RbLi2F3 in Immm was studied in r2SCAN, where its computed electronic band gap equals 8.24 eV.
Within v2-sregTM, the (100) surface of Ag3In in I4/mmm (4.2 Å film) is found to have a computed electronic band gap of 0.00 eV.
Within vdW-DF-cx, Ti2FeIr2PdZn2 in P-4m2 is found to have a computed electronic band gap of 0.00 eV.
Within HSE06, Li2AgAsSe2S2 in Fmm2 is found to have a computed electronic band gap of 2.26 eV.
Within r²SCAN0, SnSeO5 in C2/c is found to have a computed electronic band gap of 4.75 eV.
A (100)-oriented surface of KLiZnTe2 in I-4m2 (17.3 Å thick) was studied in HSE06, where its computed electronic band gap equals 2.13 eV.
A (101)-oriented surface of CaRhSb2 in P4/nmm (7.9 Å thick) was studied in v2-sregTM, where its computed electronic band gap equals 0.00 eV.
Within HSE06, a (010)-oriented surface of Mg3Se2Te in Cc (6.5 Å thick) is found to have a computed electronic band gap of 3.33 eV.
Within r2SCAN, a (010)-oriented surface of SnSiO4 in Cmmm (6.4 Å thick) is found to have a computed electronic band gap of 2.31 eV.
Within HSE06, a (001)-oriented surface of CaMgS2 in Cmcm (8.2 Å thick) is found to have a computed electronic band gap of 4.10 eV.
A (110)-oriented surface of Pd2Au3Sn2 in C2/m (9.8 Å thick) was studied in HSE06, where its computed electronic band gap equals 0.00 eV.
Within vdW-DF2, the (110) surface of W2Pt3Pd in Pmm2 (4.5 Å film) is found to have a computed electronic band gap of 0.00 eV.
Within HISS, the (100) surface of AcHO2 in P21 (12.7 Å film) is found to have a computed electronic band gap of 4.90 eV.
Within vdW-DF-C09, NaBa4Ta3O12 in Im-3m is found to have a computed electronic band gap of 3.08 eV.
Sc5Ag4Si in P4/mmm was studied in HSE06, where its computed electronic band gap equals 0.00 eV.
Within HSE06, a (10-10) slab of Zr8NO2 (≈12-Å-thick layer with the outermost O substituted by Se, indices in the ordered crystal's lattice basis) is found to have a computed electronic band gap of 0.00 eV.
Cs4KCuO2Te in P4/mmm was studied in DSH, where its computed electronic band gap equals 3.70 eV.
A (010)-oriented surface of Sc2In2GaN5 in Immm (4.6 Å thick) was studied in r²SCAN+rVV10, where its computed electronic band gap equals 1.20 eV.
Within rev-vdW-DF2, a 2D sheet of SnGeSSe in P2_1/m (2L) is found to have a computed electronic band gap of 0.83 eV.
The (110) surface of Ir4RhAl5 in P4/mmm (4.2 Å film) was studied in HSE06, where its computed electronic band gap equals 0.00 eV.
A (110)-oriented surface of HfNiGe in F-43m (8.2 Å thick) was studied in HSE03, where its computed electronic band gap equals 0.21 eV.
Within HISS, K2NaCrF6 in Fm-3m is found to have a computed electronic band gap of 7.42 eV.
Within vdW-DF3-opt1, a (110)-oriented surface of LiTlSe2 in I-42d (8.4 Å thick) is found to have a computed electronic band gap of 1.26 eV.
Be2SnSiSb3As in P1 was studied in HSE06, where its computed electronic band gap equals 0.63 eV.